## an intermediate of the gas-phase ligand exchange Ta((CH3)3CN)(N(CH3)2)3 + AlH3 → TaH((CH3)3CN)(N(CH3)2)2 + AlH2(N(CH3)2), singlet, with both the old and the new bonds
PW6B95-D3(BJ)//ωB97X-D3(BJ) results
remark: not checked against measurements
298 K enthalpy referenced to the isolated reactants: -156.6 kJ/mol

## reactant complex (RC) of the protolysis NiCl2(g) + N2H4(g) → Ni(NH2NH)Cl(g) + HCl(g), triplet spin state
r²SCAN-D4//ωB97X-D3(BJ) results
remark: not checked against measurements
298 K enthalpy referenced to the isolated reactants: -132.3 kJ/mol

## the product complex of the gas-phase protolysis Co(acac)2 + HCl → Co(acac)Cl + Hacac, quartet; Hacac: acetylacetone (enol), acac: acetylacetonate
PBE0-D3(BJ)//ωB97X-D3(BJ) results
remark: not checked against measurements
298 K enthalpy referenced to the isolated reactants: -57.3 kJ/mol

## the reactant complex of the gas-phase abstraction Ru(chd)(CO)3 + OH → Ru(cyclo[CH2CHCHCHCHCH])(CO)3 + H2O, doublet; chd: 1,3-cyclohexadiene
r²SCAN-D4//ωB97X-D3(BJ) (ωB97X-V for some structures) results
remark: not checked against measurements
298 K enthalpy referenced to the isolated reactants: -124.7 kJ/mol

## the reactant complex of the gas-phase oxidative addition Rh(C2H4)(acac) + HCl → RhH(C2H4)(acac)Cl, singlet; acac: acetylacetonate
PW6B95-D3(BJ)//ωB97X-D3(BJ) results
remark: not checked against measurements
298 K enthalpy referenced to the isolated reactants: -68.5 kJ/mol

## the product complex of the gas-phase ligand exchange ZrF4 + AlI3 → ZrF3I + AlFI2, singlet
PW6B95-D3(BJ)//ωB97X-D3(BJ) results
remark: not checked against measurements
298 K enthalpy referenced to the isolated reactants: -133.8 kJ/mol

## Si(OCH3)3(CH2CH2CH3)···Si(OH)(OSiH3)3 pre-reactive complex leading to Si(OCH3)2(CH2CH2CH3)(OSi(OSiH3)3) + CH3OH in the gas phase, singlet; second reactant: a molecular model of a lone silanol; surface modeled: silica
PBE0-D3(BJ)//ωB97X-D3(BJ) results
remark: not checked against measurements
298 K enthalpy referenced to the isolated reactants: -52.3 kJ/mol

## reactant complex of the gas-phase oxidative addition Ru(cymene) + SiH2Cl2 → RuH(SiHCl2)(cymene), triplet; cymene: p-cymene
PW6B95-D3(BJ)//ωB97X-D3(BJ) (ωB97X-V for some structures) results
remark: not checked against measurements
298 K enthalpy referenced to the isolated reactants: -22.1 kJ/mol

## product complex of the gas-phase reaction Si(CH3)3(N(CH3)2) + Si(O)(OSiH3)3 → Si(CH3)3(N(CH2)(CH3)) + Si(OH)(OSiH3)3, doublet; second reactant: a molecular model of a non-bridging oxygen, which is an Si-O radical; surface modeled: silica
r²SCAN-D4//ωB97X-D3(BJ) results
remark: not checked against measurements
298 K enthalpy referenced to the isolated reactants: -175.0 kJ/mol

## intermediate species in the vapor-phase ligand exchange of BCl3 with AlH3 producing BHCl2 and AlH2Cl, singlet, both breaking and forming bonds present
PW6B95-D3(BJ)//ωB97X-D3(BJ) results
remark: not checked against measurements
298 K enthalpy referenced to the isolated reactants: -103.1 kJ/mol

## intermediate of the gas-phase reaction C6H5NH2 + SiCl(OSiH3)3 → HCl + Si(OSiH3)3(NHC6H5), singlet, whose only reacting bonds are the old H-N and the new Si-N; second reactant: a molecular model of a chloride; surface modeled: silica
PBE0-D3(BJ)//ωB97X-D3(BJ) results
remark: not checked against measurements
298 K enthalpy referenced to the isolated reactants: 8.4 kJ/mol

## gas-phase adduct of RhCl(PF3) with CH3CH2I preceding oxidative addition to form Rh(C2H5)ClI(PF3), triplet spin state
PBE0-D3(BJ)//ωB97X-D3(BJ) results
remark: not checked against measurements
298 K enthalpy referenced to the isolated reactants: -78.5 kJ/mol

## the product complex of the gas-phase reaction Hf(CH3O)(MeCp)2(CH3) + HOSiH2OSiH2OH → Hf(OSiH2OSiH2OH)(CH3O)(MeCp)(CH3) + MeCpH, singlet; second reactant: a molecular model of a pair of neighbouring silanols; surface modeled: silica; MeCpH: 1-methylcyclopentadiene
PW6B95-D3(BJ)//ωB97X-D3(BJ) results
remark: not checked against measurements
298 K enthalpy referenced to the isolated reactants: -70.7 kJ/mol

## reactant complex of the gas-phase reaction MoH2Cp2 + Si(OH)(NH2)3 → MoH2(OSi(NH2)3)Cp + CpH, singlet; second reactant: a molecular model of a silanol on nitride; surface modeled: silicon nitride
PBE0-D3(BJ)//ωB97X-D3(BJ) results
remark: not checked against measurements
298 K enthalpy referenced to the isolated reactants: -38.4 kJ/mol

## post-reactive complex in the gas-phase abstraction reaction of H atoms with MoO2Cl2 to give MoO2Cl and HCl, multiplicity: doublet
PBE0-D3(BJ)//ωB97X-D3(BJ) results
remark: not checked against measurements
298 K enthalpy referenced to the isolated reactants: -58.1 kJ/mol

## intermediate of the gas-phase ligand exchange AlCl3 + Al(N(CH3)2)3 → Al(N(CH3)2)Cl2 + Al(N(CH3)2)2Cl, singlet, both breaking and forming bonds present
PW6B95-D3(BJ)//ωB97X-D3(BJ) results
remark: not checked against measurements
298 K enthalpy referenced to the isolated reactants: -208.0 kJ/mol